DFT results

hexagonal CrBaS3(10-10) surface in P6_3/mmc (17.1-Å-thick slab) was studied in SevenNet-l3i5 (machine-learned potential), where its E_surf equals 0.20 J m⁻².

rhombohedral Nb2O3(0001) surface in R-3 (9.6-Å-thick slab) was studied in DFT (PBEsol), where its E_surf equals 1.82 J m⁻².